According to rev-vdW-DF2, a neutral chromium vacancy in Cr3N [#149] (24-atom supercell, N-rich conditions) (remark: doubtful: it includes the strain energy of another functional's geometry) has an energy of formation of 1.31 eV. According to r²SCAN+SOC, a neutral arsenic vacancy in Y2CuZnAs2O2 [#115] (32-atom supercell, referenced to the pure elements) (remark: doubtful: it includes the strain energy of another functional's geometry) has an energy of formation of 1.59 eV. At the r²SCAN+SOC level, a neutral silver-on-indium antisite (site 3 of 5) in Ag3In5Sn [#8] (27-atom supercell, referenced to the pure elements) (remark: doubtful: it includes the strain energy of another functional's geometry) shows an energy of formation of 0.06 eV. According to r²SCAN+SOC, a neutral Si-on-Ge antisite (site 7 of 7) in Ge7Si5 [Pm] (24-atom cell, Si-rich) (remark: doubtful: it includes the strain energy of another functional's geometry) has an energy of formation of 0.01 eV. At the DFT-r2SCAN level, a neutral aluminum-on-arsenic antisite (site 1 of 5) in In2GaAl2As5 [#44] (30-atom supercell, referenced to the pure elements) shows an energy of formation of 3.34 eV. According to AM05, a neutral gold-on-antimony antisite in BaAuSb [#194] (24-atom supercell, referenced to the pure elements) (remark: doubtful: it includes the strain energy of another functional's geometry) has an energy of formation of 1.14 eV. According to SevenNet-l3i5 (machine-learned potential), a neutral gold-on-aluminum antisite in MgScAu4Al2 [#166] (32-atom supercell, referenced to the pure elements) has an energy of formation of -0.04 eV. At the DFT (LDA) level, neutral interstitial indium in InGa3Te3S [#156] (32-atom supercell, referenced to the pure elements) (remark: doubtful: it includes the strain energy of another functional's geometry) shows an energy of formation of 0.47 eV. At the DFT-HSE06 level, a neutral Cu vacancy in Li5CuO4 [C2/m] (40-atom cell, from the pure elements) (remark: doubtful: it includes the strain energy of another functional's geometry) shows an energy of formation of 5.68 eV. According to DFT-HSE06, a neutral strontium-on-platinum antisite (5-fold site) in Sr2RuPt3Ge4 [#115] (30-atom supercell, referenced to the pure elements) (remark: doubtful: it includes the strain energy of another functional's geometry) has an energy of formation of 3.78 eV. At the DFT (LDA) level, a neutral Ni-on-As antisite in NiAsS [P213] (24-atom cell, from the pure elements) (remark: doubtful: it includes the strain energy of another functional's geometry) shows an energy of formation of 2.05 eV. According to DFT-r2SCAN, a neutral niobium-on-titanium antisite (site 1 of 2) in ZrTi4NbN6 [#10] (24-atom supercell, referenced to the pure elements) has an energy of formation of 1.44 eV. According to rVV10, a neutral bromine-on-sulfur antisite in RbTaSBr4 [#5] (28-atom supercell, referenced to the pure elements) has an energy of formation of 0.23 eV. According to DFT-r2SCAN, a neutral tungsten vacancy (next to 5 Ge and 5 Si) in WGeSi [#107] (36-atom supercell, referenced to the pure elements) has an energy of formation of 2.73 eV. According to r²SCAN-L, a neutral silver vacancy in Ba2AgAuAs2 [#187] (24-atom supercell, referenced to the pure elements) (remark: doubtful: it includes the strain energy of another functional's geometry) has an energy of formation of 0.50 eV. At the DFT-PBEsol level, a neutral aluminum vacancy (site 2 of 4) in Ti2TaAl9 [#69] (36-atom supercell, referenced to the pure elements) shows an energy of formation of 2.76 eV. According to r²SCAN+SOC, a neutral zirconium-on-hafnium antisite (site 3 of 3) in Hf6ZrN7 [#12] (42-atom supercell, referenced to the pure elements) (remark: doubtful: it includes the strain energy of another functional's geometry) has an energy of formation of -0.20 eV. According to r²SCAN+SOC, a neutral sulfur-on-selenium antisite (site 1 of 3) in TaW3S5Se3 [#8] (24-atom supercell, referenced to the pure elements) (remark: doubtful: it includes the strain energy of another functional's geometry) has an energy of formation of -0.47 eV. According to N12, a neutral zinc vacancy (next to 4 S) in Mg2Zn4S5Te [#143] (36-atom supercell, referenced to the pure elements) (remark: doubtful: it includes the strain energy of another functional's geometry) has an energy of formation of 4.32 eV. At the AM05 level, a neutral hydrogen interstitial in LiO [#136] (32-atom supercell, Li-rich conditions) (remark: doubtful: it includes the strain energy of another functional's geometry) shows an energy of formation of -0.71 eV. According to DFT-HSE06, a neutral Cu-on-Mg antisite (13-fold site) in Mg4IrCu [P4/mmm] (24-atom cell, from the pure elements) (remark: doubtful: it includes the strain energy of another functional's geometry) has an energy of formation of 0.88 eV. At the DFT-HSE06 level, a neutral silicon vacancy (4-fold site) in La2Ni4GaSi3 [#115] (30-atom supercell, referenced to the pure elements) (remark: doubtful: it includes the strain energy of another functional's geometry) shows an energy of formation of 2.70 eV. According to MS0, a neutral indium vacancy (site 1 of 3) in In5AlSb6 [#115] (24-atom supercell, referenced to the pure elements) (remark: doubtful: it includes the strain energy of another functional's geometry) has an energy of formation of 2.70 eV. According to DFT-PBEsol, a neutral germanium vacancy in Ag3GeS4 [#31] (32-atom supercell, referenced to the pure elements) has an energy of formation of 1.80 eV. At the DFT-HSE06 level, a neutral tantalum-on-aluminum antisite in Ta5AlSi2 [#140] (32-atom supercell, referenced to the pure elements) (remark: doubtful: it includes the strain energy of another functional's geometry) shows an energy of formation of 2.91 eV. At the DFT-HSE06 level, a neutral gold vacancy (10-fold site) in Au8CuSn2 [#71] (33-atom supercell, referenced to the pure elements) (remark: doubtful: it includes the strain energy of another functional's geometry) shows an energy of formation of 0.76 eV. At the DFT-r2SCAN level, a neutral vanadium vacancy in VB3 [#12] (24-atom supercell, V-rich conditions) shows an energy of formation of 4.84 eV. At the DFT (LDA) level, a neutral nitrogen vacancy in Ta2MoN3 [#189] (36-atom supercell, referenced to the pure elements) (remark: doubtful: it includes the strain energy of another functional's geometry) shows an energy of formation of 3.48 eV. At the r²SCAN-L level, a neutral molybdenum-on-tungsten antisite (site 2 of 2) in TiW2MoAl12 [#25] (32-atom supercell, referenced to the pure elements) (remark: doubtful: it includes the strain energy of another functional's geometry) shows an energy of formation of -0.66 eV. At the SevenNet-0 (machine-learned potential) level, a neutral Hf vacancy (site 3 of 3) in Hf3ZrC2N2 [P4mm] (32-atom cell, from the pure elements) shows an energy of formation of 3.69 eV. According to DFT-HSE06, a neutral ruthenium vacancy (next to 6 Ru, 6 Ti and 2 Zn) in Ti5Ru6Zn [#71] (24-atom supercell, referenced to the pure elements) (remark: doubtful: it includes the strain energy of another functional's geometry) has an energy of formation of 2.91 eV. At the DFT-PBEsol level, a neutral Al vacancy (site 3 of 4) in GaAl7P8 [P-42m] (64-atom cell, from the pure elements) shows an energy of formation of 5.20 eV.